DFT results

Pt on C's site in 3C-SiC (space group F-43m) (charge +1, 1 unpaired electron, no free-carrier scattering, 1e20 defects/cm³) was studied in PBEsol (partly with r2SCAN force constants) + T-matrix and Boltzmann transport (remark: the same calculation in r2SCAN missed its lab check on dopants that give free carriers; the defect's scattering is probably a little low; leaves out scattering by the defect's spin or reorientation; from a small supercell, whose images affect the defect strongly; rough, as it relaxed to another structure than r2SCAN's; that move may be an artifact of one k-point; rough, as its distortion may be an artifact of one k-point), where its phonon thermal conductivity at 300 K with mean free paths limited to 20 nm by boundary scattering equals 28.2 W/mK, its phonon thermal conductivity at 300 K with mean free paths limited to 100 nm by boundary scattering equals 60.3 W/mK and its phonon thermal conductivity at 300 K with mean free paths limited to 1000 nm by boundary scattering equals 94.8 W/mK.